Computed values

formula	symmetry	case	theory	remark	result
Ca4ZnCdSi2	P4/mmm	-	HSE06 hybrid DFT	-	computed band gap 0.00 eV
BeCu2SiTe4	I-42m	Sb substituting for Te, 1 in 16	MACE-MPA-0 (machine-learned potential)	-	substitution energy 0.79 eV
WAl2O6	P-31m	-	PET-OMAD-S (machine-learned potential)	-	bulk modulus 250 GPa
indium (In)	P63/m	(0001)-oriented surface, d_slab = 9.8 Å	DFT (PBEsol)	-	mean distance to the nearest neighbour 3.142 Å; distance between the film's outermost nuclei 7.499 Å; shortest distance between two atoms 3.088 Å
SnBaS3	Pnma	-	DFT (PBEsol)	-	onset of strong absorption (10 per μm) 2.355 eV; reflectance at 589 nm 26.52 %; refractive index at 589 nm 3.063; extinction coefficient at 589 nm 0.406; refractive index at 193 nm 1.772; extinction coefficient at 193 nm 2.330
IrZr10Sb5	C2	Ta atom occupying a Zr lattice site (site 4 of 6), site fraction 1/20	r2SCAN+SOC	-	density of states within about 0.4 eV of the Fermi level 0.705 states/eV per atom
AlCo2RuC	P4/mmm	-	HSE12s	-	density of states within about 0.4 eV of the Fermi level 0.267 states/eV per atom; spin polarisation near the Fermi level 4.49 %; largest spin moment on one atom 1.852 μB
SnMnSb2O8	Cmmm	-	PET-OMat-S (machine-learned potential)	not the ground state; without LO-TO splitting	highest zone-center phonon frequency 702 cm⁻¹
Cu3Sr	R-3m	(11-20)-oriented surface, d_slab = 8.3 Å	LDA (VWN)	doubtful: it includes the strain energy of another functional's geometry	surface energy 1.18 J/m²
NbW6Mo5	Immm	(001) surface, 6.7 Å film	r2SCAN+SOC	doubtful: it includes the strain energy of another functional's geometry	surface energy 3.40 J/m²
Ni3Fe2Hf	Imm2	-	DFT-LDA	-	density of states within about 0.4 eV of the Fermi level 1.013 states/eV per atom; spin polarisation near the Fermi level -46.37 %; largest spin moment on one atom 2.158 μB
zircon-type yttrium orthovanadate	-	Sn atom occupying a vanadium lattice site, site fraction 1/6	OFR2	-	net spin moment of the cell 1 μB; largest spin moment on one atom 0.119 μB
NiMgSi3	C2/m	Co atom occupying a Ni lattice site, site fraction 1/10	DFT (PBEsol)	-	lattice constant a 3.740 Å; lattice constant b 21.26 Å; lattice constant c 3.812 Å; mean distance from the doped site to its 5 nearest neighbours 2.222 Å; change in volume per atom -0.086 %
δ-lithium aluminate	-	(110)-oriented surface, d_slab = 9.6 Å	DFT-LDA	-	computed smallest direct gap 3.786 eV
InIr2Mg	Fm-3m	(110)-oriented surface, d_slab = 6.7 Å	HSE06 hybrid DFT	-	density of states within about 0.2 eV of the Fermi level 0.288 states/eV per atom
Al2Ru3Ti	P4/mmm	neutral Al-on-Ru antisite defect (next to 8 Al), 24-atom supercell	rMS-RPBEl	-	density of states within about 0.4 eV of the Fermi level 0.416 states/eV per atom